Computed values

crystal	symmetry	system	functional	remark	result
W(CO)₆/α-quartz SiO₂(0001) (bare, Si–O–Si-terminated)	-	molecular adsorbate, areal density 0.70 nm⁻²	RPBE-D3//r²SCAN+rVV10	not checked against measurements	adsorption energy, defined as E(adsorbate/surface) − E(surface) − E(free adsorbate) -0.39 eV
Pca2₁ HfO₂ with 6.25% Si on the cation sites	-	single-domain (111) epitaxial film at +2% in-plane biaxial strain, single Hf₃₀Si₂O₆₄ SQS, 1 ∥ long axis, 3 ∥ polarization defined relative to the fluorite phase	DFT-LDA	not checked against measurements	C11 254 GPa; C22 371 GPa; C33 372 GPa; C23 128 GPa; C13 67 GPa; C12 99 GPa
a-In-Ga-O (cation ratio In:Ga = 1:1)	-	O atom (bonded to 2 In and 2 Ga at 1.83 to 2.17 Å), melt-quench model no. 2, without defects	r²SCAN with semicore states	such values missed their lab check; a learned potential made the glass	¹⁷O quadrupolar coupling constant C_Q 2.30 MHz
amorphous oxide with a metal composition of In:Ga:Zn = 2:1:2	-	Zn atom (bonded to 4 O; 3.51 Å from the defect) at an O vacancy holding one H (charge +1; as H on metal; the missing O was bonded to 1 In, 1 Ga and 1 Zn; nearest metals Ga at 1.6 Å, Zn at 2.0 Å, In at 2.4 Å, Zn at 3.5 Å and Zn at 3.7 Å)	r2SCAN meta-GGA	such values missed their lab check; a learned potential made the glass; the sign means little, as η is near 1	zinc-67 quadrupolar coupling C_Q 15.7 MHz; quadrupole asymmetry parameter η 0.95
Ru(EtCp)2 adsorbed on amorphous Al2O3 with 7.2 OH per nm²	-	coverage 0.45 per nm², intact	rev-vdW-DF2//r²SCAN+rVV10	not checked against measurements; one small patch, and a learned potential made the glass; the surface is metastable, as it has a lower form	adsorption energy, defined as E(adsorbate/surface) − E(surface) − E(free adsorbate) -0.93 eV
GeH₄ adsorbed on the hydroxylated (1̄11) surface of monoclinic HfO₂ carrying 2.3 terminal OH, 2.3 bridging OH and 2.3 H₂O per nm²	-	molecular adsorbate, areal density 0.76 nm⁻²	r²SCAN+rVV10	-	shortest bond from adsorbate H to surface Hf 2.46 Å; largest-magnitude change in Ge-H bond length on adsorption (signed) 0.021 Å
electron-impact cracking of CoOF gas to CoF⁺ + O + 2e⁻	-	-	B2GP-PLYP-D3(BJ)//ωB97X-D3(BJ)	not checked against measurements	thermochemical threshold at 0 K 13.25 eV
Mo(CO)₂* → Mo(CO)* + CO* on Mo(110) precovered with 10.7 N atoms/nm²	-	slab cell with a surface area of 1.12 nm²	harmonic transition-state theory on RPBE//rev-vdW-DF2	the surface itself rearranges; the layer has a lower arrangement that the search missed; the barrier may be too high, as the path starts above the reactants' lowest state; the layer rearranges into a higher form than its reference, and a lower one may exist	log10 of the rate constant of the forward reaction in s⁻¹ at 200 °C -5.3; log10 of the rate constant of the forward reaction in s⁻¹ at 300 °C -2.2; log10 of the rate constant of the forward reaction in s⁻¹ at 400 °C 0.0; log10 of the site-normalized backward rate constant in s⁻¹ at unit coverages, 300 °C -7.1
Ir(CH₂CHCH₂)(CO)* → Ir(CO)* + CH₂CHCH₂* on Al/Ir-terminated IrAl(110)	-	-	RPBE//rev-vdW-DF2	this method puts whole depositions too far uphill	reaction energy relative to isolated adsorbed species, without coadsorbate interactions 0.49 eV
pristine (100) surface of TiN	-	reaction MoO2Cl2 → MoO2Cl* + Cl* at a full inhibitor layer of aniline (bound by aniline → C6H6N* + ½ H2; 4.5 per nm²), less one molecule per cell,, in-plane cell area 1.78 nm²	r²SCAN+rVV10	-	reacting Mo-Cl distance at the transition state 4.00 Å; reacting Cl-Ti distance at the transition state 3.04 Å
La-substituted rutile TiO₂ (8-f.u. supercell, 2 La_Ti, 1 oxygen vacancy)	-	lowest-energy configuration found, (101) film coherently strained to MoO₂, space group P1, ideal rutile axes	DFT-LDA	not checked against measurements; the rutile cell is probably only metastable; the rutile cell is partly reconstructed; for one orientation of the dopants; undoped rutile TiO2 comes out much too soft; includes local shifts around the defects	site-averaged Ti polar displacement δa 0.001 Å; site-averaged Ti polar displacement δb 0.005 Å; c component of the average Ti polar displacement 0.062 Å; polarization estimated from nominal ionic charges 10.6 μC cm⁻²
polar orthorhombic (Pca21) HfO₂ with In on 3.12% of the cation sites and Nb on 3.12% of the cation sites	-	at zero stress, single quasirandom Hf₃₀InNbO₆₄ supercell without domain walls, tensor axes: 1 long axis, 3 along P (P = 0 in fluorite)	HSE06 hybrid DFT	not checked against measurements	C11 360 GPa; C22 417 GPa; C33 409 GPa; C23 132 GPa; C13 100 GPa; C12 137 GPa
W at the [11̄00](112̄4) STGB in hcp Ru (tilt axis [11̄00], boundary plane (112̄4))	-	solute coverage of one atom per 0.65 nm²	DFT (PBEsol)	only its sign in r2SCAN was checked against measurements	Rice-Wang ΔW_sep per solute, most favorable free-surface site on either side of the fracture (< 0 embrittling) -0.13 eV
bare MgO(100)	-	reaction Mg* + BF3(g) → [1 B in Mg's place, with 1 F adsorbed]* + MgF2(g) at a top Mg atom (originally bonded to 5 O), 1.41 nm² cell	ωB97M-V//r²SCAN+rVV10	not checked against measurements	reaction energy for the conversion step 3.07 eV
a-Ga-Zn-O (cation ratio Ga:Zn = 5:1)	-	O atom (neighbours Ga at 1.83 Å (which has 4 O), Ga at 1.84 Å (5 O), Zn at 1.96 Å (4 O); 2.4 Å from the defect) at interstitial H (charge 0; as H on metal; nearest metals Zn at 1.9 Å, Ga at 2.2 Å, Ga at 2.8 Å, Ga at 2.9 Å and Ga at 3.0 Å)	LAK on r²SCAN geometries	a learned potential made the glass; this form is never the stable one in HSE06	s-projected atomic spin population (PAW sphere) 0.002 electrons; p-electron spin moment of the atom within its PAW sphere 0.067 electrons
an O vacancy in a stack of amorphous HfO2 between Pt(111) electrodes	-	2.1 Å from the electrode's outer plane at interface 2, at a site bonded to 2 Hf + 1 Pt, 9.9×10¹³ per cm²	DFT (PBEsol)	one site in one model	defect-to-electrode electron transfer (Bader charge analysis) 0.85
asymmetric 43.2° grain boundary (5 -8 4)/(-10 -2 1) (Σ35) in L12 Zr3Al	-	-	PBEsol + Landauer transport	the same calculation in r2SCAN missed its lab check on pure metals' clean boundaries	specific resistance 2.95 fΩ m²; 1 − T̄ for electrons incident from the (5 8̄ 4) grain (T̄ = mean transmission probability) 59.6 %; 1 − T̄ for electrons incident from the (1̄0 2̄ 1) grain (T̄ = mean transmission probability) 60.3 %; Landauer–Büttiker conductance per unit area 0.2032 ×10¹⁵ S/m²
RuLu	Pm3̄m	no grain boundaries, completely diffuse surface scattering, orientation average	r²SCAN + a Boltzmann size-effect model	not checked against measurements; its bulk resistivity comes from a calculation that missed its lab check	resistivity at 295 K for a film thickness of 5 nm 14.4 micro-ohm cm; resistivity at 295 K for a film thickness of 10 nm 10.8 micro-ohm cm; resistivity at 295 K for a film thickness of 20 nm 8.80 micro-ohm cm; resistivity at 295 K for a film thickness of 50 nm 7.63 micro-ohm cm
gaseous Ti(NMe2)3(OiPr)	-	-	PBE0-D3(BJ)	-	dipole moment of the molecule, μ 0.48 D; E(HOMO) -5.86 eV; theoretical HOMO–LUMO gap 5.51 eV; zero-point vibrational energy 899.6 kJ/mol; standard molar entropy at 298 K 639 J/(mol K); harmonic vibrational frequency of the most intense IR band 2967 cm^-1
amorphous oxide with a metal composition of In:Ga:Zn = 10:1:1	-	interstitial H (charge 0; as H on metal; nearest metals Zn at 1.8 Å, In at 2.4 Å, Ga at 2.7 Å, In at 3.0 Å and Ga at 3.1 Å)	HSE06 on r²SCAN geometries	not checked against measurements; a learned potential made the glass; this form is never the stable one in HSE06	standard deviation of the full EPR spectrum due to In, Ga and H hyperfine splittings 23.1 mT; rms width of the whole ESR spectrum from In, Ga and H hyperfine coupling with the dominant nucleus omitted 12.9 mT; spin participation ratio (as a fraction of a cell of about 180 atoms) 0.024
bilayer of α-In2Se3-type In2S3 (fourfold side down) in AbBcA CaAbC stacking	-	atomic planes listed from the bottom, A/B/C for anions and a/b/c for cations	rev-vdW-DF2 with spin-orbit coupling	not checked against measurements; rough, as the gap is nearly or fully closed; a layer's own planes slip at some shifts, so it may keep its form only by symmetry	VBM energy at 0.29 of the Γ→M path referenced to the vacuum level above -7.186 eV; projected weight of the highest-energy valence band state on layer 1 from the bottom 0.00 %; projected weight of the highest-energy valence band state on layer 2 from the bottom 100 %; E_CBM at Γ w.r.t. the vacuum above the top surface -7.184 eV; layer-projected weight of the conduction band minimum (CBM) on layer 1 from the bottom 91 %; layer-projected weight of the conduction band minimum (CBM) on layer 2 from the bottom 9 %
aqueous reaction H3PO4 + H8O12Si4 (SMILES O[Si]1(O)O[Si](O)(O)O[Si](O)(O)O[Si](O)(O)O1) → Si(OH)2(OP(O)(OH)2)(OSi(OH)2(OSi(OH)2(OSi(OH)3)))	-	un-ionized molecules at 1 M in pure water, without explicit solvation	ωB97M-V/SMD//B3LYP-D4	checked against only a few measurements	ΔrG(25 °C) 1.4 kJ/mol; change in electronic energy on reaction -60.6 kJ/mol
a free-standing (100) film of 5 cation layers cut from monoclinic (P21/c) Hf0.5Zr0.5O2	-	Hf and Zr in alternate planes, bare	r²SCAN+rVV10	the same calculation in HSE06 missed its lab check; the k-mesh can miss a band edge	ionization energy from the bulk VBM at the surface with the higher vacuum level 7.83 eV; ionisation energy from the bulk band edge (face with the lower vacuum level) 7.60 eV
isolated neutral Li–Ba diatomic system	-	spin-polarized (unrestricted), lowest state found	scalar-relativistic r²SCAN	-	total spin squared ⟨S²⟩ at an interatomic distance of 2.4 Å 3.75; total spin squared ⟨S²⟩ at an interatomic distance of 2.6 Å 1.09; total spin squared ⟨S²⟩ at an interatomic distance of 2.8 Å 1.08; total spin squared ⟨S²⟩ at an interatomic distance of 3 Å 1.09
β-silicon nitride	P6₃/m	B–O defect pair (B_{Si}–O_{N}), charge 0, Cs symmetry, local vibrational mode: the only one, mainly a stretch of N-B	PBEsol at r²SCAN's lattice	may lie within the host's longitudinal optical band	mode frequency (harmonic) 1161 cm^-1
α-germanium	-	interstitial vanadium, in the lowest-energy configuration along its migration path	HSE06 hybrid DFT	the same calculation in r2SCAN missed its lab check	relaxation volume of the defect with charge +2, electron chemical potential at the VBM 14.3 Å³; Ω_rel for q = +2 with EF at the conduction-band minimum 30.5 Å³
the Σ5 (110)/(7-10)[001] asymmetric tilt grain boundary in fcc Ir	-	-	r²SCAN + Landauer transport	this method missed its lab check; may not be converged	specific resistance 0.683 fΩ m²; 1 − T̄ for electrons incident from the (110) grain (T̄ = mean transmission probability) 57.8 %; 1 − T̄ for electrons incident from the (71̄0) grain (T̄ = mean transmission probability) 58.2 %; Landauer–Büttiker conductance per unit area 0.8490 ×10¹⁵ S/m²
Ag	Fm-3m	Nb on Ag's site	RPBE	it's magnetic in only some functionals	local magnetic moment of the Nb defect atom, positive when parallel to the cell's total moment 1.47 μ_B
amorphous InGaZnO4	-	Ga atom (neighbours O at 1.86, 1.87, 1.92 and 1.93 Å; nearest metal Zn at 2.98 Å; 2.33 Å from the defect) at an O vacancy (charge +2; the missing O was bonded to 2 Ga and 1 Zn; nearest metals Ga at 2.3 Å, Zn at 2.6 Å, Ga at 3.0 Å, Ga at 3.4 Å and Zn at 3.4 Å)	r2SCAN meta-GGA	not checked against measurements; a learned potential made the glass; without the cell's charged background, about 0.2 eV higher per unit of positive charge; with the core hole its sign may differ	ΔEB(Ga 1s, initial state) with respect to the pristine-film Ga average 0.78 eV; initial-state Ga 1s core-level binding energy shift relative to the same atom in the defect-free structure 0.82 eV
gas-phase reaction TeH(NHMe) → Te + MeNH2	-	-	ωB97M(2)//PBE0-D3(BJ)	not checked against measurements; the products need a change of spin	ΔH‡_298K for a single step 146.3 kJ/mol
GaP model cluster Ga(OH)₂(H₂O)-PH₂ at the second intermediate of its gallium–phosphorus bond cleavage by H₃PO₄ in aqueous medium	-	3 further explicit waters, etchant at 1 mol/L, a path on which the metal first binds the new group; at this point: with the bond whole and a new group other than water on the metal	B3LYP-D4/C-PCM	-	r(Ga–P_leaving) 2.640 Å
CuCl + CH₃OH → CuH(CH₃O)Cl (gas phase, oxidative addition)	-	-	PW6B95-D3(BJ)//ωB97X-D3(BJ)	the same calculation in ωB97M-V missed its lab check on activation energies	enthalpy of activation at 298 K (triplet pathway, from separated reactants) 261.5 kJ/mol